{"compound": "Cs2KPb2Cl7", "space_group": "I4/mmm, no. 139", "method": "r2SCAN shifted to the HSE06 gap + spin-orbit coupling", "static refractive index n(0)": 1.87, "ε∞": 3.49, "index of refraction n for 589 nm light": 2.06, "double refraction at long wavelengths": 0.032, "birefringence Δn at 589 nm": 0.150, "direct-transition absorption onset at α = 1 × 10⁴ cm⁻¹ [eV]": 2.19}
{"compound": "YGaGe", "space_group": "Cc", "method": "r2SCAN meta-GGA", "absorption cross section per particle volume (C_abs/V) for a small sphere immersed in water, 400 to 700 nm [μm²/μm³]": 13, "absorption cross section per particle volume (C_abs/V) for a small sphere immersed in water, 700 to 1350 nm [μm²/μm³]": 4.6}
{"compound": "LiScAs2O7", "space_group": "C2, no. 5", "method": "r2SCAN meta-GGA", "Vzz(Li) [×10²¹ V/m²]": 0.177, "EFG asymmetry parameter η at the Li site": 0.68, "magnitude of e²qQ/h at the Li site [MHz]": 0.171, "Li NQR frequency ν_NQR (highest line) [MHz]": 0.092, "Vzz(Sc) [×10²¹ V/m²]": 1.73, "EFG asymmetry parameter η at the Sc site": 0.46}
{"compound": "Na4EuSi2Se6", "space_group": "C2, no. 5", "method": "r2SCAN+rVV10", "atomic volume [A^3/atom]": 24.6}
{"compound": "Ti2NiPd6", "space_group": "Fmmm", "method": "r2SCAN meta-GGA", "dNN(Ti–Pd) [angstrom]": 2.52, "dNN(Ti–Ni) [angstrom]": 2.63}
{"compound": "Ba2BiNbO6", "space_group": "C2/m, no. 12", "method": "r2SCAN meta-GGA", "elastic modulus c44 [GPa]": 27.0, "elastic modulus c55 [GPa]": 67.1, "elastic modulus c66 [GPa]": 29.7, "elastic modulus c15 [GPa]": 7.9, "elastic modulus c25 [GPa]": -15.4, "elastic modulus c35 [GPa]": -12.1}
{"compound": "Sr2Pd2Al3", "space_group": "C2/m, no. 12", "method": "r2SCAN meta-GGA", "elastic modulus c44 [GPa]": 58.6, "elastic modulus c55 [GPa]": 30.2, "elastic modulus c66 [GPa]": 24.9, "elastic modulus c15 [GPa]": -10.9, "elastic modulus c25 [GPa]": -0.8, "elastic modulus c35 [GPa]": 26.0}
{"compound": "Ra3InS4Cl", "space_group": "I4/mcm, no. 140", "method": "r2SCAN+rVV10", "dNN(In–S) [angstrom]": 2.45, "dNN(Ra–S) [angstrom]": 3.11, "dNN(Ra–Cl) [angstrom]": 3.24}
{"compound": "Zn7Al", "space_group": "I4/mmm, no. 139", "method": "r2SCAN meta-GGA", "real part ε1 of the complex permittivity for 633 nm light": -34, "ε2 at 633 nm": 4.4}
{"compound": "VAuAl", "space_group": "P4/nmm, no. 129", "method": "r2SCAN meta-GGA", "average Bader volume of V [Å3]": 13.3, "average Bader volume of Au [Å3]": 23.3, "average Bader volume of Al [Å3]": 9.4}
{"compound": "BaMgS2", "space_group": "Cmcm", "method": "r2SCAN + spin-orbit coupling", "spin splitting of the valence band [meV]": 0.00, "spin-splitting parameter α of the valence band [eV Å]": 0.00, "conduction-band spin splitting Δc [meV]": 0.00, "k-linear conduction-band spin-splitting coefficient [eV Å]": 0.00}
{"compound": "Rb2LiCrO4", "space_group": "Fddd, no. 70", "method": "HSE06 hybrid DFT", "magnitude of the largest Cr magnetic moment within atomic spheres [μB]": 0.77}